First-principles data

r²SCAN+rVV10 run on a-SiO₂ (4.1 OH/nm²), reaction [C8H18O3P]* + Mo(CO)6 → [C8H18O3P]Mo(CO)5* + CO at a full inhibitor layer of octylphosphonic acid (bound by OctPO3H2 + OH* → PC8H18O3* + H2O; 4.1 per nm²), less one molecule per cell,, 1.45 nm² cell (remark: an unconfirmed saddle; one patch of a glass that a learned potential made; the reference layer relaxed to a lower form; the slab has a lower form) finished: Bader charge of the reacting O atom at the transition state = -1.53 e, Bader charge of the reacting Mo atom at the transition state = 1.48 e, Bader charge of the reacting C atom at the transition state = 1.12 e